compound	space group	method	DD-r²SCANH Eg(min. direct) − Eg(fundamental) [eV]
BiKO2	C2/c	DD-r2SCANH with spin-orbit coupling	0.00